Simulation summary

| compound | space group | functional | remark | formation energy from the elements [eV per atom] |
|---|---|---|---|---|
| I1 La1 S1 | R-3m | TM | doubtful: it includes the strain energy of another functional's geometry | -2.12 |
| Au2 Cd1 Se3 Si1 Te1 | Cm | HSE06 hybrid DFT | - | -0.28 |
| Al1 Ca1 Ge1 Pd1 | R3m | DFT-LDA | - | -0.67 |
| Cl2 H1 Rb1 | I4/mcm | r2SCAN meta-GGA | - | -1.45 |
| Ca2 Cl1 O3 Sc1 | P4/nmm | r2SCAN+D3(BJ)-ATM | - | -3.33 |
| Al1 Nb1 O6 Pb2 | Fm-3m | WC | doubtful: it includes the strain energy of another functional's geometry | -2.21 |
| Ba1 Cu2 In1 S4 | I-42m | r2SCAN meta-GGA | - | -0.96 |
| Ge1 S1 Sc2 | R-3m | SCAN | - | -1.52 |